Simulation summary

Within HSE06 on r2SCAN geometries, an O atom (bonded to 2 In and 1 Zn; 3.76 Å from the defect) at an O vacancy (charge 0; the missing O was bonded to 3 In and 1 Zn; nearest metals In at 1.5 Å, In at 2.0 Å, In at 2.4 Å, Zn at 2.5 Å and Zn at 3.1 Å) in InGaZnO₄ (amorphous) (remark: such values missed their lab check; a learned potential made the glass) is found to have a C_Q (e²qQ/h) of ¹⁷O of 5.03 MHz.